Computed values

hexagonal TaP (P-6m2, #187) by PBE → volume 16.0 Å³/atom
WRe3Se3Te5 (P3m1) by rev-vdW-DF2 → volume 23.7 Å³/atom